CuMn7N2 in #123 by MACE-MPA-0 (machine-learned potential) => mean atomic volume 10.7 A^3/atom